DFT results

r2SCAN gives Ca4N2ClI in R-3m (+2.4% biaxial strain in (11-20), no Poisson relaxation) a computed minimum direct energy gap of 2.824 eV. QSGW predicts that KSrSb in F-43m has a computed minimum direct energy gap of 2.787 eV. HSE06 gives KCdSbCl6 in P312 a computed minimum direct energy gap of 4.316 eV, a Voigt–Reuss–Hill shear modulus of 5.50 GPa, an E_Hill of 14.64 GPa, an elastic constant C11 of 30.00 GPa, an elastic constant C12 of 18.05 GPa and an elastic constant C13 of 9.50 GPa. PBEsol gives LaLuCu2O2Se2 in P4mm (-1.6% uniaxial strain parallel to [100]) a computed minimum direct energy gap of 1.049 eV. B3LYP predicts that GeSi3O8 in C2/m has a computed minimum direct energy gap of 6.414 eV. HSE06 predicts that Mg3Hg2O5 in R-3m has a computed minimum direct energy gap of 1.813 eV. LDA gives carborundum in P-6m2 (under an applied pressure of 2 GPa) a computed minimum direct energy gap of 1.681 eV. Experiment gives SiC (cubic, F-43m) at ambient pressure a smallest direct gap of 6.0 eV (300 K). r2SCAN+D3(BJ) predicts that VNO2F6 in Cmmm (at 1 GPa) has a computed minimum direct energy gap of 3.559 eV.